First-principles data

tetragonal Hf₂Zn (space group I4/mmm) was studied in PBEsol, where its density of states within about 0.2 eV of the Fermi energy equals 0.741 states/eV per atom, its average Fermi velocity equals 3.895 10⁵ m/s and its T_m equals 1409 K.
HfScW2Mo2 (space group Imm2) was studied in MS2, where its density of states within about 0.2 eV of the Fermi energy equals 0.711 states/eV per atom.
trigonal Ga₄N₃Sb (space group P3m1) was studied in rev-vdW-DF2, where its density of states within about 0.2 eV of the Fermi energy equals 0.134 states/eV per atom.
rhombohedral MgLa₂WO₆ (space group R-3) (+3.6% (11-20) biaxial strain) was studied in WC, where its density of states within about 0.2 eV of the Fermi energy equals 0.489 states/eV per atom.
Within r2SCAN+rVV10, cubic perovskite BaRuO₃ (space group Pm-3m) is found to have a density of states within about 0.2 eV of the Fermi energy of 0.252 states/eV per atom, an electron spin polarization in an energy window around E_F of -50.81 % and a largest local spin magnetic moment μ_spin of 1.648 Bohr magnetons.
Within PBEsol, rhombohedral WNbC₂ (space group R-3m) (same cell size and shape as TaNbC₂) is found to have a density of states within about 0.2 eV of the Fermi energy of 0.444 states/eV per atom.
hexagonal HfN (space group P6₃/mmc) (-1.6% strain applied along the [0001] axis) was studied in PBEsol, where its density of states within about 0.2 eV of the Fermi energy equals 0.247 states/eV per atom.
Within PBE+D3(BJ), monoclinic VPtTe₄ (space group P2/m) ((100) biaxial strain, ε_∥ = +3%, ε_⊥ = 0) is found to have a density of states within about 0.2 eV of the Fermi energy of 0.685 states/eV per atom, an electron spin polarization in an energy window around E_F of 53.14 %, a largest local spin magnetic moment μ_spin of 1.607 Bohr magnetons and an average in-plane stress (tensile positive) of 3.686 GPa.
Within r2SCAN, TaMoGeSi3 (space group Amm2) is found to have a density of states within about 0.2 eV of the Fermi energy of 0.249 states/eV per atom.
Within WC, B2 MgTl is found to have a density of states within about 0.2 eV of the Fermi energy of 0.371 states/eV per atom, an average Fermi velocity of 13.36 10⁵ m/s, a direction-averaged Drude plasma frequency of 8.832 eV and a product of resistivity and electron mean free path, averaged over directions of 8.927 10⁻¹⁶ Ω m².
Within PBE, monoclinic HfTi₂NiSi₄ (space group Pm) (-2% (010) biaxial strain) is found to have a density of states within about 0.2 eV of the Fermi energy of 0.515 states/eV per atom.
hexagonal ZnTe (space group P6₃/mmc) was studied in MS2, where its density of states within about 0.2 eV of the Fermi energy equals 0.279 states/eV per atom and its average Fermi velocity equals 5.167 10⁵ m/s.
trigonal Hf₂TiC₃ (space group P-3m1) (+0.75% (0001) biaxial strain) was studied in LDA (VWN), where its density of states within about 0.2 eV of the Fermi energy equals 0.153 states/eV per atom.
Within r2SCAN, CoNiSi2As2 (space group R3m) is found to have a density of states within about 0.2 eV of the Fermi energy of 0.431 states/eV per atom.
Within WC, tetragonal CuO (space group P4₂/mmc) (+2.4% (001) biaxial strain) is found to have a density of states within about 0.2 eV of the Fermi energy of 0.525 states/eV per atom, an average Fermi velocity of 3.170 10⁵ m/s, an E(ε) − E(0) of 6.970 meV atom⁻¹ and an average in-plane stress (tensile positive) of 4.394 GPa.
Within PBEsol, rhombohedral PdCoOSe (space group R3m) (+1.5% strain applied along the [0001] axis) is found to have a density of states within about 0.2 eV of the Fermi energy of 0.802 states/eV per atom, an average Fermi velocity of 1.886 10⁵ m/s, an E(ε) − E(0) of 2.987 meV atom⁻¹ and a σ (uniaxial, tension positive) of 4.216 GPa.